{"compound": "Ti-Cu-Al compound TiCu2Al3", "space_group": "Pm", "system": "neutral Ti antisite on the Al site (site 1 of 3), 24-atom supercell", "method": "MS-B86bl", "density of states within about 0.4 eV of the Fermi level [states/eV per atom]": 0.460}
{"compound": "La-Pt-Ni-Ga compound La2Pt4NiGa3", "space_group": "C222", "system": "Pb substitutional on Ga (5-fold site), on 1 of 9 sublattice sites", "method": "HSE06", "density of states within about 0.4 eV of the Fermi level [states/eV per atom]": 0.402}
{"compound": "B8 AlP", "method": "vdW-DF3-opt2", "density of states within about 0.4 eV of the Fermi level [states/eV per atom]": 0.194}
{"compound": "Ta-Ru-Ni compound TaRuNi4", "space_group": "F-43m", "system": "neutral missing Ni atom, 24-atom supercell", "method": "r2SCAN", "density of states within about 0.4 eV of the Fermi level [states/eV per atom]": 1.054, "spin polarisation near the Fermi level [%]": -30.97, "net spin moment of the cell [μB]": 8.043, "largest spin moment on one atom [μB]": 0.691}
{"compound": "TaSn2Pt2Se10", "space_group": "P-3m1", "method": "rVV10", "density of states within about 0.4 eV of the Fermi level [states/eV per atom]": 0.295}
{"compound": "Sr-Mg-Zn compound SrMg6Zn4", "space_group": "P-6m2", "system": "Pb substitutional on Mg (12-fold site), on 1 of 18 sublattice sites", "method": "HSE03", "density of states within about 0.4 eV of the Fermi level [states/eV per atom]": 0.338}
{"compound": "Mg2YAg", "space_group": "F-43m", "system": "neutral Ag vacancy, 32-atom cell", "method": "MS-PBEl", "density of states within about 0.4 eV of the Fermi level [states/eV per atom]": 0.580}
{"compound": "iridium germanide Ir5Ge7", "space_group": "I4mm", "system": "Ru substitutional on Ir (5-fold site), on 1 of 15 sublattice sites", "method": "r2SCAN+rVV10", "density of states within about 0.4 eV of the Fermi level [states/eV per atom]": 0.392}
{"compound": "In4MnMgSe7S", "space_group": "Cm", "method": "PBEsol", "remark": "doubtful", "density of states within about 0.4 eV of the Fermi level [states/eV per atom]": 0.158, "energy of mixing from MgMnIn4S8 and MgMnIn4Se8 in the R3m structure [meV/atom]": 8.137}
{"compound": "A15 Mo3Al", "space_group": "Pm-3n", "system": "In substituting for Al, 1 in 8", "method": "LDA", "density of states within about 0.4 eV of the Fermi level [states/eV per atom]": 0.457}
{"compound": "Au-Ag-In-Sn compound Au4Ag5InSn2", "space_group": "P3m1", "method": "r2SCAN", "density of states within about 0.4 eV of the Fermi level [states/eV per atom]": 0.295}
{"compound": "CuCoNiS4", "space_group": "Imma", "system": "neutral Cu vacancy, 28-atom cell", "method": "HSE06", "density of states within about 0.4 eV of the Fermi level [states/eV per atom]": 0.175}